DFT results

silicon nitride Si-N scission by OH⁻ with N(CH3)4⁺ (aqueous, cluster model SiF3-N(SiH3)2), microsolvated by 3 additional H2O, c(preassociated etchant) = 1 mol/L, associative path; r²SCAN-D4/SMD//B3LYP-D4 (remark: this method missed its lab check; no saddle was found, so a constrained structure stands in for it); Gibbs energy of the first transition state relative to the separated reactants (Si-O forms and H transfer, 25 °C): 28.2 kJ/mol